First-principles data

According to PET-OMAD-S (machine-learned potential), In$_3$As$_2$N (I-4m2) has a modulus of rigidity (Hill average) of 28.57 GPa, an aggregate Young's modulus Y (VRH) of 75.61 GPa, a single-crystal elastic constant C11 of 122.5 GPa, a single-crystal elastic constant C12 of 38.08 GPa, a single-crystal elastic constant C13 of 58.37 GPa and a single-crystal elastic constant C33 of 88.55 GPa.